Simulation summary

## Rb3Mo2Br9 in P63/mmc
r2SCAN+U+rVV10 with independent particles and r2SCAN+U+rVV10's gap, at long wavelengths results
long-wavelength birefringence in the independent-particle approximation: 0.020
n(0) (IPA): 1.96

## Ti2Ni3P3 in Pnma
r²SCAN results
net spin moment: 0.00 Bohr magnetons per atom